Task: estimate the DFT-PBEsol result for Cd2ZnS2Te (P3m1) (-1.5% uniaxial strain along [1-100]).
Answer: energy difference ΔE with respect to the unstrained lattice 0.854 meV atom⁻¹ and longitudinal stress in uniaxial tension (+) or compression (−) -0.682 GPa